Computed values

1. Ruddlesden–Popper Ti₃Eu₂Na₂O₁₀: HSE06 hybrid DFT computed minimum direct energy gap 1.81 eV
2. UNa₂KF₆ [R3, No. 146]: r2SCAN+U computed minimum direct energy gap 1.40 eV, computed band gap in the presence of spin-orbit coupling 1.17 eV